Calculated properties

Q: What does PBE+D3(BJ) give for trigonal ordered W0.5Mo0.5S0.75Se1.25 in P3m1?
A: The theoretical direct band gap is 0.624 eV.

Q: What does DFT-r2SCAN give for tetragonal AgCuIn4 in I422 (+3% uniaxial deformation along [001])?
A: The electronic DOS in a window of about ±0.2 eV centered on the Fermi energy is 0.380 states/eV per atom, the strain energy is 1.851 meV per atom and the uniaxial stress σ (positive in tension) is 0.641 GPa.

Q: What does r2SCAN+rVV10 give for orthorhombic GeZnO2 in Pmma?
A: The theoretical band gap is 0.3 eV.

Task: estimate the DFT-r2SCAN result for tetragonal TaO4 in P4/mcc.
Answer: electronic DOS in a window of about ±0.4 eV centered on the Fermi energy 0.185 states/eV per atom